{"compound": "TaWN2", "space_group": "Pmm2", "system": "W-site Sb, 12.5% Sb-doped", "method": "PBEsol", "electronic density of states near the Fermi level (within about 0.4 eV) [states/eV per atom]": 0.337}
{"compound": "AgAl6", "space_group": "C2/m", "method": "PBE", "electronic density of states near the Fermi level (within about 0.4 eV) [states/eV per atom]": 0.391}
{"compound": "Fe2Co4InAl", "space_group": "R-3m", "system": "Cr substituting for Fe, 25% Cr", "method": "PBEsol", "remark": "doubtful: the average over energy may be far from the value at the Fermi level itself, and can even change the other way", "electronic density of states near the Fermi level (within about 0.4 eV) [states/eV per atom]": 0.621, "spin polarization near E_F [%]": 20.24}
{"compound": "TiTaAl4", "space_group": "Amm2", "system": "Ti-site Zr, 16.7% Zr-doped", "method": "r2SCAN", "electronic density of states near the Fermi level (within about 0.4 eV) [states/eV per atom]": 0.388}
{"compound": "La2CuO4", "space_group": "Fmmm", "method": "revPBE", "electronic density of states near the Fermi level (within about 0.4 eV) [states/eV per atom]": 0.234}
{"compound": "MgCu2ZrC2", "space_group": "P4/mmm", "system": "neutral Mg-on-Zr antisite defect, 24-atom simulation cell", "method": "r2SCAN", "electronic density of states near the Fermi level (within about 0.4 eV) [states/eV per atom]": 0.401}
{"compound": "Ti4BNS2", "space_group": "P-3m1", "system": "neutral Ti vacancy (6-fold site), 32-atom cell", "method": "PBEsol", "electronic density of states near the Fermi level (within about 0.4 eV) [states/eV per atom]": 0.421}
{"compound": "hexagonal PtSn", "system": "Pt-site Au, 1 of 16 replaced", "method": "rSCAN", "electronic density of states near the Fermi level (within about 0.4 eV) [states/eV per atom]": 0.347}
{"compound": "AgTaS3", "space_group": "Cmcm", "system": "As substituting for S (4-fold site), 1 in 18", "method": "AM05", "electronic density of states near the Fermi level (within about 0.4 eV) [states/eV per atom]": 0.147}
{"compound": "HfTiSe4", "space_group": "P-3m1", "method": "r2SCAN+D3(BJ)", "remark": "doubtful: the average over energy may be far from the value at the Fermi level itself, and can even change the other way", "electronic density of states near the Fermi level (within about 0.4 eV) [states/eV per atom]": 0.183}
{"compound": "TaMoSe4", "space_group": "P-6m2", "method": "r2SCAN+D3(BJ)-ATM+SOC", "electronic density of states near the Fermi level (within about 0.4 eV) [states/eV per atom]": 0.332}
{"compound": "FeB-type TiSi", "space_group": "Pnma", "method": "PBEsol", "electronic density of states near the Fermi level (within about 0.4 eV) [states/eV per atom]": 0.397}
{"compound": "HfZr3CN3", "space_group": "R3m", "method": "PBEsol", "electronic density of states near the Fermi level (within about 0.4 eV) [states/eV per atom]": 0.267}
{"compound": "TiWS4", "space_group": "Cm", "method": "r2SCAN+D3(BJ)", "electronic density of states near the Fermi level (within about 0.4 eV) [states/eV per atom]": 0.279}
{"compound": "hcp Zr", "method": "LDA", "electronic density of states near the Fermi level (within about 0.4 eV) [states/eV per atom]": 1.103}
{"compound": "CoPdTe4", "space_group": "P2/m", "system": "-1.6% in-plane biaxial strain, (001)-oriented (hexagonal parent {10-10})", "method": "r2SCAN", "electronic density of states near the Fermi level (within about 0.4 eV) [states/eV per atom]": 0.356}
{"compound": "TaWTe4", "space_group": "P-6m2", "system": "biaxially strained by -3% in the (0001) plane", "method": "LDA+SOC", "remark": "doubtful", "electronic density of states near the Fermi level (within about 0.4 eV) [states/eV per atom]": 0.487}
{"compound": "Hf2Nb3CN4", "space_group": "Cm", "method": "PBE", "electronic density of states near the Fermi level (within about 0.4 eV) [states/eV per atom]": 0.363}
{"compound": "Ba2LaCu2TaO8", "space_group": "P4/mmm", "method": "r2SCAN", "electronic density of states near the Fermi level (within about 0.4 eV) [states/eV per atom]": 0.133}
{"compound": "AgInTe2", "space_group": "R-3m", "system": "In-site Mg, 1 of 7 replaced", "method": "LDA", "electronic density of states near the Fermi level (within about 0.4 eV) [states/eV per atom]": 0.499}
{"compound": "RuC2", "space_group": "Pmmn", "system": "neutral vacancy on the Ru sublattice, 24-atom simulation cell", "method": "PBEsol", "electronic density of states near the Fermi level (within about 0.4 eV) [states/eV per atom]": 0.482}
{"compound": "1T-NiTe2", "space_group": "P-3m1", "system": "neutral Te-on-Ni antisite defect, 27-atom simulation cell", "method": "PBE", "electronic density of states near the Fermi level (within about 0.4 eV) [states/eV per atom]": 0.544}
{"compound": "beta-TiCl3", "space_group": "P6_3/mcm", "system": "neutral Cl self-interstitial, 24-atom simulation cell", "method": "PBE+D3(BJ)", "remark": "doubtful", "electronic density of states near the Fermi level (within about 0.4 eV) [states/eV per atom]": 0.342, "net magnetic moment of the simulation cell (spin only) [Bohr magnetons]": 0.000}
{"compound": "AuGaAl", "space_group": "R-3m", "system": "Au-site Ag, 1 of 8 replaced", "method": "PBEsol", "electronic density of states near the Fermi level (within about 0.4 eV) [states/eV per atom]": 0.281}
{"compound": "Hf2CN", "space_group": "R-3m", "system": "N-site O, 1 of 7 replaced", "method": "LAK", "electronic density of states near the Fermi level (within about 0.4 eV) [states/eV per atom]": 0.211}
{"compound": "WMo2ReS8", "space_group": "Pmm2", "system": "P substituting for S (next to 1 Mo and 2 W), 6.25% P", "method": "r2SCAN+D3(BJ)", "electronic density of states near the Fermi level (within about 0.4 eV) [states/eV per atom]": 0.254}
{"compound": "TiTaCN", "space_group": "R3m", "system": "Ti-site Bi, 1 of 13 replaced", "method": "optB86b-vdW", "electronic density of states near the Fermi level (within about 0.4 eV) [states/eV per atom]": 0.332}
{"compound": "FeSe", "space_group": "P4/nmm", "system": "Se-site Cl, 25% Cl-doped", "method": "LDA", "remark": "doubtful: the cells may be in different spin or electronic states, so their differences needn't come from the stated change", "electronic density of states near the Fermi level (within about 0.4 eV) [states/eV per atom]": 0.834, "spin polarization near E_F [%]": 11.77, "net magnetic moment of the simulation cell (spin only) [Bohr magnetons]": 9.413, "max. atomic spin moment m_s [Bohr magnetons]": 2.233}
{"compound": "FePtNi", "space_group": "P1", "method": "r2SCAN", "electronic density of states near the Fermi level (within about 0.4 eV) [states/eV per atom]": 0.762, "spin polarization near E_F [%]": -60.48, "max. atomic spin moment m_s [Bohr magnetons]": 3.233}
{"compound": "TiMo3C2N2", "space_group": "P-3m1", "method": "LDA", "electronic density of states near the Fermi level (within about 0.4 eV) [states/eV per atom]": 0.338}
{"compound": "Hf4TiCrC2N4", "space_group": "Amm2", "method": "LDA", "electronic density of states near the Fermi level (within about 0.4 eV) [states/eV per atom]": 0.323, "spin polarization near E_F [%]": 5.21, "max. atomic spin moment m_s [Bohr magnetons]": 2.171}
{"compound": "MgRuSn4", "space_group": "I4/mcm", "system": "neutral Ru-on-Mg antisite defect, 24-atom simulation cell", "method": "PBEsol", "electronic density of states near the Fermi level (within about 0.4 eV) [states/eV per atom]": 0.342}